cubic RhAl intermetallic [Pm-3m], rhodium-on-aluminum-site plus aluminum monovacancy pair by PBEsol (remark: not checked against measurements) => binding energy (positive if they attract) (Al vacancy and Rh on Al's site) -0.19 eV
tetragonal Os$_{2}$Al$_{3}$ intermetallic [I4/mmm], aluminum-on-osmium-site plus osmium monovacancy pair by r2SCAN (remark: not checked against measurements; uses lower magnetic states in which it wasn't relaxed) => binding energy (positive if they attract) (Os vacancy and Al on Os's site) 0.32 eV
Ge on In's site beside a vacancy of Se in free-standing monolayer InSe by HSE06 (remark: not checked against measurements) => binding energy (positive if they attract) (between neutral defects) 0.69 eV
Fe_Mo–H_ad complex in free-standing monolayer 2H-MoS$_{2}$ by HSE06 (remark: not checked against measurements) => binding energy (positive if they attract) (between neutral defects) 1.76 eV
Mo on W's site beside O on Se's site in free-standing monolayer 2H-WSe2 by rev-vdW-DF2 (remark: not checked against measurements) => binding energy (positive if they attract) (between neutral defects) -0.06 eV
cubic rhodium silicide RhSi [P2$_{1}$3], rhodium-on-silicon-site plus silicon monovacancy pair by PBEsol (remark: not checked against measurements) => binding energy (positive if they attract) (Si vacancy and Rh on Si's site) 0.21 eV
vacancy of S beside a vacancy of S in the same plane in free-standing monolayer WSSe (Janus 2H) by r2SCAN+rVV10 (remark: not checked against measurements) => binding energy (positive if they attract) (between neutral defects) 0.01 eV
trigonal Pd$_{2}$Al$_{3}$ intermetallic [P-3m1], palladium-on-aluminum-site plus aluminum monovacancy pair by RPBE (remark: not checked against measurements; its lowest form is 2 × Al vacancy plus Pd interstitial) => binding energy (positive if they attract) (2 × Al vacancy and Pd interstitial) 0.34 eV
orthorhombic palladium silicide PdSi [Pnma], silicon-on-palladium-site plus palladium monovacancy pair by r2SCAN (remark: not checked against measurements) => binding energy (positive if they attract) (Pd vacancy and Si on Pd's site) 0.19 eV
orthorhombic lutetium silicide LuSi [Cmcm], lutetium–silicon divacancy by r2SCAN (remark: not checked against measurements) => binding energy (positive if they attract) (Si vacancy and Lu vacancy) 0.75 eV
Ag on Pd's site beside a vacancy of Se in free-standing monolayer PdSe2 (pentagonal) by rev-vdW-DF2 (remark: not checked against measurements) => binding energy (positive if they attract) (between neutral defects) 0.63 eV
orthorhombic titanium silicide TiSi [Pnma], silicon-on-titanium-site plus titanium monovacancy pair by r2SCAN (remark: not checked against measurements; its lowest form is 2 × Ti vacancy plus Si interstitial; uses lower magnetic states in which it wasn't relaxed) => binding energy (positive if they attract) (2 × Ti vacancy and Si interstitial) 3.31 eV
CuAl2 [I4/mcm], Cu-Al divacancy by PBEsol (remark: not checked against measurements) => binding energy (positive if they attract) (Al vacancy and Cu vacancy) 0.06 eV
cubic IrAl intermetallic [Pm-3m], iridium-on-aluminum-site plus aluminum monovacancy pair by RPBE (remark: not checked against measurements; pairs of vacancies form at almost no cost in this crystal) => binding energy (positive if they attract) (Al vacancy and Ir on Al's site) -0.14 eV
tetragonal platinum silicide Pt$_{2}$Si [I4/mmm], platinum-on-silicon-site plus silicon monovacancy pair by RPBE (remark: not checked against measurements) => binding energy (positive if they attract) (Si vacancy and Pt on Si's site) -0.15 eV
trigonal Cu$_{2}$Al$_{3}$ intermetallic [P-3m1], Al monovacancy by RPBE (remark: not checked against measurements; its lowest form is Cu vacancy plus Cu on Al's site) => binding energy (positive if they attract) (Cu vacancy and Cu on Al's site) 0.14 eV